Calculated properties

At the r2SCAN+D3(BJ) level, Sb3InSe2S2Te2 [Cm] shows a D_calc of 5.795 g/cm^3, an average nearest-neighbor distance of 2.763 Å, a cell parameter a of 19.54 Å, a lattice parameter b of 4.035 Å, a lattice parameter c of 7.006 Å and an angle between the a and c axes of the conventional cell of 96.55 °.